DFT results

[r2SCAN on r2SCAN+rVV10 geometries] amorphous InGaZnO4 surface at a coverage of 6.9 OH per nm², surface O atom (bonded to H and Ga, and to Ru of the adsorbate; donating an H bond to O; 0.4 Å below the adsorbate-free surface's top heavy atom) beside intact adsorbed RuO4, coverage 0.86 per nm² (remark: one small patch, and a learned potential made the glass; the surface is metastable, as it has a lower form): ground-state partial charge on O from Bader analysis = -1.29 e
[r2SCAN on r2SCAN+rVV10 geometries] gaseous tetraisopropoxohafnium (Hf(OiPr)4), O atom (bonded to C and Hf; one of 4 alike), isolated molecule: ground-state partial charge on O from Bader analysis = -1.26 e, Bader atomic charge q(O) in the core-hole final state, hole charge counted = -0.71 e
[r2SCAN on r2SCAN+rVV10 geometries] hydroxylated α-Al2O3(0001) surface with 15.3 bridging OH groups per nm², surface O atom (bonded to H and 2 Al, and to Si of the adsorbate; donating 2 H bonds to O; 0.1 Å above the adsorbate-free surface's top heavy atom; one of 2 alike) beside the adsorbed product of the step O-H* + Si2Cl6 → O-Si(SiCl3)Cl2* + HCl (SiCl3 = trichlorosilyl), coverage 0.73 per nm² (remark: the product may have lower forms): ground-state partial charge on O from Bader analysis = -1.55 e, Bader atomic charge q(O) in the core-hole final state, hole charge counted = -0.98 e, range of initial-state O 1s core-level shifts among like atoms (max − min) = 0.31 eV
[r2SCAN on r2SCAN+rVV10 geometries] amorphous SiO2 bearing 4.1 fluorine atoms per square nanometer, O atom (in C4H8O; bonded to C, and to Si of the surface) of reacted butanal (inserted into a surface Si-O bond), coverage 0.69 per nm² (remark: one small patch, and a learned potential made the glass; the surface is metastable, as it has a lower form; other products may be lower): ground-state partial charge on O from Bader analysis = -1.40 e, Bader atomic charge q(O) in the core-hole final state, hole charge counted = -0.79 e, number of electrons gained by the adsorbate on core-hole formation from Bader analysis, which overestimates the charge transfer = 0.26
[r2SCAN on r2SCAN+rVV10 geometries] O/TiN(111) (1 ML in bulk-continuation N sites, 1/3 of the O present as OH), surface O atom (bonded to 3 Ti; accepting an H bond from N; 0.1 Å below the adsorbate-free surface's top heavy atom) beside reacted HNMe2 (turned into C2H8N (with H from the slab, with no bond to the surface)), coverage 1.08 per nm² (remark: an idealized termination; other products may be lower; the hole is probably overscreened in this small cell): Bader atomic charge q(O) in the core-hole final state, hole charge counted = -0.82 e
[DFT-r2SCAN] wurtzite ZnO (P6_3mc, No. 186), pair made of an In dopant on a Zn site and an O monovacancy, charge +1, atom: O with 3 Zn at 1.99 to 2.00 Å and 1 In at 2.13 Å, 2.1 Å from the defect (remark: the vacancy's electrons may be shared out unevenly): ground-state q_Bader(O) = -1.27 e, Bader charge difference Δq of O (defective minus pristine crystal) = 0.00 e
[DFT-r2SCAN] monoclinic ZrO2 (P21/c), F on O's site next to N on O's site, charge 0, on the O site with 3 Zr at 2.05 to 2.16 Å and the O site with 4 Zr at 2.15 to 2.27 Å: Bader charge of one O atom 4.8 Å from the defect center = -1.31 e, Bader charge of one O atom 5.1 Å from the defect center = -1.35 e, Bader charge of one O atom 5.2 Å from the defect center = -1.36 e
[DFT-r2SCAN] monoclinic HfO2 (P2_1/c, No. 14), pair made of a Mg dopant on a Hf site and a H interstitial defect, charge -1: Bader charge of one O atom 1.4 Å from the defect center = -1.38 e, Bader charge of one O atom 1.6 Å from the defect center = -1.34 e, Bader charge of one O atom 2.2 Å from the defect center = -1.31 e, Bader charge of one O atom 2.5 Å from the defect center = -1.37 e, Bader charge of one O atom 2.6 Å from the defect center = -1.35 e, Bader charge of one O atom 2.9 Å from the defect center = -1.39 e
[r2SCAN on r2SCAN+rVV10 geometries] clean Al(111), O atom (in ClMoO2; bonded to Mo, and to Al of the surface; one of 2 alike) of the adsorbed product of the step MoO2Cl2 → MoO2Cl* + Cl*, coverage 0.91 per nm² (remark: not fully relaxed in its magnetic state; the product may have lower forms): ground-state partial charge on O from Bader analysis = -1.23 e, Bader atomic charge q(O) in the core-hole final state, hole charge counted = -0.81 e, number of electrons gained by the adsorbate on core-hole formation from Bader analysis, which overestimates the charge transfer = 0.82
[DFT-r2SCAN] β-Ga2O3 (C2/m), Be on Ga's site, charge -1, on the Ga site with 4 O at 1.84 to 1.87 Å: Bader charge of one O atom 3.3 Å from the defect center = -1.29 e, avg. Bader charge (3 O sites, 3.4 Å from defect center) = -1.30 e, avg. Bader charge (2 Ga sites, 3.4 Å from defect center) = 1.99 e
[DFT-r2SCAN] TiN(001)/monoclinic HfO2(010)/TiN(001) capacitor with excess oxygen (7.5 atoms/nm²), O atom (bonded to 1 Ti at 1.95 Å and 2 Hf at 2.13 to 2.17 Å; 1.6 Å from the defect's centre; 1.9 Å into the monoclinic HfO2(010) from the electrode's outer plane) at an O vacancy (2.1 Å into the monoclinic HfO2(010) from the electrode's outer plane) in a stack (remark: one small model of the interface; includes a wider rearrangement of the stack): Bader partial charge q of oxygen (ground state) = -1.32 e, electron gain on the core-hole atom in bands within about 1 eV of the Fermi level = 0.00
[DFT-r2SCAN] hexagonal La2O3 (P-3m1, No. 164), O monovacancy, charge 0, on the O site with 6 La at 2.73 Å, atom: O with 4 La at 2.34 to 2.44 Å, 5.1 Å from the defect (remark: leaves out electrons in basins with no nucleus): ground-state q_Bader(O) = -1.36 e, Bader charge difference Δq of O (defective minus pristine crystal) = 0.00 e
[DFT-r2SCAN] hafnium zirconium oxide (HfZrO4) (Pc, No. 7), Cu dopant on a Hf site, polar orthorhombic phase, Hf and Zr in alternate (001) planes, charge -3: avg. Bader charge (2 O sites, 3.1 Å from defect center) = -1.29 e, Bader charge of one Zr atom 3.2 Å from the defect center = 2.64 e, Bader charge of one Hf atom 3.2 Å from the defect center = 2.62 e, Bader charge of one O atom 3.3 Å from the defect center = -1.36 e, Bader charge of one Hf atom 3.4 Å from the defect center = 2.64 e, Bader charge of one O atom 3.5 Å from the defect center = -1.35 e
[DFT-r2SCAN] zinc telluride (ZnTe) (F-43m, No. 216), O solute atom at an Te lattice site, coherent TB on (111),, a rotation twin, charge 0: Bader charge on O at the site closest to the fault plane = -1.25 e, nearest-neighbour distance of O at the site closest to the fault plane = 1.946 Å, oxygen Bader net charge away from the fault (bulk-like site) = -1.25 e, O nearest-neighbour distance far from the fault plane = 1.948 Å, defect relaxation volume away from the fault, in the bulk-like region = -27.1 Å^3
[DFT-r2SCAN] anatase TiO2 (I41/amd), vanadium (V, which isn't a vacancy) on Ti's site, charge +1, atom: O with 1 V at 1.79 Å and 2 Ti at 2.04 to 2.09 Å, 1.8 Å from the defect: ground-state q_Bader(O) = -1.07 e, Bader charge difference Δq of O (defective minus pristine crystal) = 0.09 e
[DFT-r2SCAN] NbAl3 (I4/mmm), interstitial O, most stable site, O next to 5 Al and 1 Nb: net Bader charge of oxygen = -1.89 e, V_Bader(O) = 11.5 Å^3
[r2SCAN on r2SCAN+rVV10 geometries] H/Ru(0001) (1 ML, fcc hollow), O atom (in CHOS; bonded to C) of reacted COS (turned into CHOS (with H from the slab, on Ru)), coverage 0.99 per nm² (remark: other products may be lower): ground-state partial charge on O from Bader analysis = -1.09 e
[r2SCAN on r2SCAN+rVV10 geometries] clean Si(100)-p(2×2) surface with asymmetric dimers, O atom (bonded to C, and to Si of the surface) of intact adsorbed CO2, coverage 0.85 per nm²: ground-state partial charge on O from Bader analysis = -1.31 e, Bader atomic charge q(O) in the core-hole final state, hole charge counted = -0.79 e, number of electrons gained by the adsorbate on core-hole formation from Bader analysis, which overestimates the charge transfer = 0.40
[DFT-r2SCAN] α-quartz GeO2 (P3_121, No. 152), Ge monovacancy, charge -2: Bader charge of one O atom 1.3 Å from the defect center = -0.58 e, Bader charge of one O atom 2.2 Å from the defect center = -1.23 e, Bader charge of one O atom 2.3 Å from the defect center = -0.62 e, Bader charge of one O atom 2.8 Å from the defect center = -1.26 e, Bader charge of one Ge atom 2.9 Å from the defect center = 2.48 e, Bader charge of one O atom 3.0 Å from the defect center = -1.23 e
[DFT-r2SCAN] wurtzite AlN, pair made of an O dopant on a N site and a Si dopant on an Al site, charge 0, atom: O with 3 Al at 1.77 to 1.81 Å, part of the defect: ground-state q_Bader(O) = -1.73 e